Task: estimate the LAK on r²SCAN geometries result for a Zn atom (bonded to 4 O; 3.73 Å from the defect) at an O vacancy holding one H (charge -1; as H on metal; the missing O was bonded to 4 In; nearest metals In at 1.9 Å, In at 2.4 Å, In at 2.7 Å, In at 2.9 Å and In at 3.5 Å) in a-InGaZnO (In:Ga:Zn = 2:1:1) (remark: such values missed their lab check; a learned potential made the glass; it may ionize in a larger cell; metals trap two of the electrons, and in HSE06 such forms are almost never as stable as charge +1).
Answer: ⁶⁷Zn quadrupole coupling constant (C_Q) 21.0 MHz

Q: What does HSE06 on r²SCAN geometries give for a Zn atom (bonded to 4 O; 3.54 Å from the defect) at interstitial H (charge +1; as a hydroxyl; nearest metals Ga at 2.4 Å, In at 2.7 Å, Ga at 3.3 Å, Zn at 3.5 Å and Ga at 3.7 Å) in InGaZnO4 (amorphous, low density, 4.75 g/cm³) (remark: such values missed their lab check; a learned potential made the glass)?
A: The ⁶⁷Zn quadrupole coupling constant (C_Q) is 30.8 MHz.

Q: What does HSE06 on r²SCAN geometries give for a Zn atom (bonded to 3 O; 3.66 Å from the defect) at an O vacancy holding one H (charge +1; as H on metal; the missing O was bonded to 4 Zn; nearest metals Zn at 1.8 Å, Zn at 1.9 Å, Zn at 1.9 Å, Zn at 2.7 Å and Ga at 3.8 Å) in amorphous Ga-Zn oxide (Ga:Zn = 1:5) (remark: such values missed their lab check; a learned potential made the glass)?
A: The ⁶⁷Zn quadrupole coupling constant (C_Q) is 59.7 MHz.

Q: What does LAK on r²SCAN geometries give for a Zn atom (bonded to 4 O; 2.62 Å from the defect) at an O vacancy holding two H (charge +2; as one H on metal and a hydroxyl; the missing O was bonded to 2 Ga and 1 Zn; nearest metals Ga at 1.8 Å, Zn at 1.9 Å, Ga at 2.0 Å, Ga at 3.2 Å and Ga at 3.4 Å) in amorphous In-Ga-Zn oxide (In:Ga:Zn = 1:1:4) (remark: such values missed their lab check; a learned potential made the glass)?
A: The ⁶⁷Zn quadrupole coupling constant (C_Q) is 19.8 MHz.